Calculated properties

Task: estimate the HSE06 result for an O atom (bonded to 1 Zn at 1.95 Å and 2 In at 2.01 to 2.08 Å; 5.7 Å into the amorphous InGaZnO4 from the interface) in a stack of a-SiO2-coated a-InGaZnO4 (remark: one small model of the interface).
Answer: ground-state IAO charge of O -0.98 e

Task: estimate the HSE06 result for an O atom (bonded to 3 Hf at 2.02 to 2.40 Å; 3.8 Å from the defect's centre; 4.3 Å into the amorphous HfO2 from the interface) at a regular Hf atom (as a self-trapping site) (charge -1; spin moment 1 μB; 2.0 Å into the amorphous HfO2 from the interface) in a stack of a-HfO2-coated a-SiO2 (remark: one small model of the interface; includes a wider rearrangement of the stack).
Answer: ground-state IAO charge of O -0.80 e

Q: What does HSE06 give for an O atom (bonded to 4 La at 2.23 to 2.72 Å; 1.5 Å into the amorphous La2O3 from the interface) in a stack of a-La2O3-coated a-HfO2 (remark: one small model of the interface)?
A: The ground-state IAO charge of O is -0.74 e.

Task: estimate the HSE06 result for an O atom (bonded to 3 Al at 1.81 to 2.02 Å; 4.3 Å from the defect's centre; 5.2 Å into the amorphous Al2O3 from the interface) at an O vacancy (charge +2; 5.1 Å into the amorphous Al2O3 from the interface) in a stack of a-Al2O3-coated a-InGaZn4O7 (remark: one small model of the interface; includes a wider rearrangement of the stack).
Answer: ground-state IAO charge of O -0.89 e

Q: What does HSE06 give for an O atom (bonded to 3 Hf at 2.05 to 2.11 Å; 4.0 Å from the defect's centre; 3.9 Å into the amorphous HfO2 from the interface) at an O vacancy (charge +2; 5.8 Å into the amorphous HfO2 from the interface) in a stack of a-HfO2-coated a-InGa3Zn2O8 (remark: one small model of the interface)?
A: The ground-state IAO charge of O is -0.76 e.

Q: What does HSE06 give for an O atom (bonded to 1 Si at 1.61 Å and 1 Hf at 1.89 Å with an angle of 133°; 1.8 Å into the amorphous HfO2 from the SiO2/HfO2 interface nearest the channel's lower face) in a stack of HfO2/SiO2/Si(001) (remark: one small model of the interface)?
A: The ground-state IAO charge of O is -0.80 e.

Q: What does HSE06 give for an O atom (bonded to 4 Al at 1.78 to 2.15 Å; 2.4 Å from the defect's centre; 4.9 Å into the amorphous Al2O3 from the interface at the Ga face (0001) of Al0.25Ga0.75N) at an O vacancy (charge 0; 3.9 Å into the amorphous Al2O3 from the interface at the N face (000-1) of Al0.25Ga0.75N) in a stack of Al2O3/Al0.25Ga0.75N(0001) (remark: one small model of the interface; the glass has partly ordered)?
A: The ground-state IAO charge of O is -0.87 e.

Task: estimate the HSE06 result for an O atom (bonded to 3 Al at 1.79 to 1.87 Å; 4.4 Å into the amorphous Al2O3 from the interface) in a stack of Al2O3 (amorphous) on In2O3(001) (bixbyite) (remark: one small model of the interface).
Answer: ground-state IAO charge of O -0.87 e